Calculated properties

| Formula | Symmetry | Method | Formation energy from the elements [eV per atom] |
|---|---|---|---|
| AlIrNb | No. 189 | r2SCAN | -0.66 |
| SnMgFr2Te4 | No. 70 | r2SCAN+rVV10 | -0.88 |